DFT results

Ga₅AlP₆ [C222, #21], substitutional C on the P site (CP) (next to 4 Ga), 1-in-12 replacement
functional: DFT (r2SCAN)
energy of substitution: 3.0 eV